Computed values

hydroxylated (001) surface of monoclinic HfO₂ with 7.6 bridging OH groups per nm², N atom (in C11H24N3Zr; bonded to 2 C and Zr) of reacted ZrCp(NMe2)3 (turned into C11H24N3Zr (with H from the slab, on Hf and O)), coverage 0.95 per nm² by r2SCAN ΔSCF on r2SCAN+rVV10 geometries (remark: not checked against measurements; other products may be lower) → ΔE_B(N 1s) referenced to the mean of 3 N atoms bonded to 2 C and Zr in gas-phase CpZr(NMe2)3 -0.21 eV, initial-state part of the N 1s shift (relative to N bonded to 2 C and Zr in gaseous ZrCp(NMe2)3, a mean over 3 such atoms) 0.75 eV, final-state (screening) part of the N 1s shift (relative to N bonded to 2 C and Zr in gaseous ZrCp(NMe2)3, a mean over 3 such atoms) -0.96 eV